- LiCrO(SO4) in No. 2, element: Li: r²SCAN+U hull distance of the fully Li-depleted structure 55 meV per atom
- Li2Ni3F12 in No. 149, element: Li: r2SCAN hull distance of the fully Li-depleted structure 39 meV per atom
- Li2MnF4 in No. 12, element: Li: r²SCAN+U hull distance of the fully Li-depleted structure 43 meV per atom
- Li5Mn3F12 in P-1, element: Li: r²SCAN+U hull distance of the fully Li-depleted structure 18 meV per atom